Simulation summary

At the HSE06 level, the Sb vacancy in aluminum antimonide (AlSb) [F-43m, #216] (defect charge of +3) (remark: its small supercell probably lowers the symmetry; a lower structure may have been missed; this charge state may not be the stable one) shows a vacancy–Al distance (4 nearest Al atoms) of 3.27 angstrom.
According to HSE06, the N vacancy in wurtzite aluminum nitride [P63mc, #186] (defect charge of +1) (remark: a lower structure may have been missed; this charge state may not be the stable one) has a vacancy–Al distance (3 nearest Al atoms) of 1.94 angstrom and a d(vac–Al) for the 4th nearest Al atom of 1.99 angstrom.